Task: estimate the HSE06 result for an In atom occupying a Tl lattice site (In_Tl) in ZnTl2MgF6 in P4/mmm (25% In).
Answer: theoretical widest gap near the Fermi level 3.812 eV and theoretical gap between filled and empty levels 3.812 eV

Q: What does PBEsol give for a neutral Co-site vacancy (V_Co) in SnZnCoO4 in Imma (28-atom cell)?
A: The density of states within about 0.4 eV of the Fermi level is 0.183 states/eV per atom, the spin polarisation near the Fermi level is -61.42 %, the net spin moment of the cell is 3.006 μB and the largest spin moment on one atom is 2.494 μB.

Task: estimate the r2SCAN result for the (110) surface of TiV4Pt5 in P4/mmm (5.7 Å film).
Answer: mean distance to the nearest neighbour 2.674 Å, distance between the film's outermost nuclei 4.454 Å and shortest distance between two atoms 2.615 Å

Q: What does r2SCAN give for a Zr atom occupying a Ca lattice site (Zr_Ca) in ordered Ba0.5Ca0.5Au in P4/mmm (1 in 8)?
A: The substitution energy is 1.0 eV.

Task: estimate the r²SCAN+rVV10 result for a neutral Ti vacancy in TiCo in Pnma (32-atom cell, Co-rich).
Answer: formation energy 2.7 eV

Q: What does HSEsol give for the (110) face of Ga5PtRh4 in P4/mmm (8.3 Å film) (remark: doubtful: it includes the strain energy of another functional's geometry)?
A: The surface energy is 1.7 J/m2.

Task: estimate the r²SCAN+D3(BJ)-ATM result for a neutral Cu-on-N antisite in Zr4CuC2N in R-3m (32-atom cell, from the pure elements).
Answer: formation energy 5.7 eV

Q: What does r²SCAN+SOC give for AgTi2Zr3 in P4/mmm (remark: doubtful: it includes the strain energy of another functional's geometry)?
A: The formation energy is 0.0 eV/atom.

Task: estimate the r²SCAN+SOC result for the (001) face of Pt2IrMo3 in P2/m (13.3 Å film).
Answer: density of states within about 0.2 eV of the Fermi level 0.674 states/eV per atom

Q: What does PBEsol give for a Sb atom occupying a Nb lattice site (Sb_Nb) (site 4 of 4) in Nb4TaZrN6 in P3m1 (1 in 16)?
A: The substitution energy is 6.3 eV.

Q: What does PET-OMat-S (machine-learned potential) give for In2KRbSb2H2 in Pm?
A: The volume is 31 Å³/atom.

Q: What does r²SCAN+SOC give for Au2Rh3IrLa4 in Cm?
A: The density of states within about 0.4 eV of the Fermi level is 0.591 states/eV per atom.

Q: What does r2SCAN give for the (110) surface of NiCuAl2 in P4/mmm (6.1 Å film) (remark: doubtful)?
A: The work function is 4.7 eV.

Q: What does PBEsol give for Pt5Ni3 in P4/mmm?
A: The bulk modulus is 258 GPa.

Q: What does HSE06 give for the (110) face of Zn4Au5Ge in P4/mmm (9.1 Å film)?
A: The theoretical band gap is 0.0 eV.

Task: estimate the r²SCAN+rVV10 result for FeSrN2 in P21/c.
Answer: density of states within about 0.4 eV of the Fermi level 0.561 states/eV per atom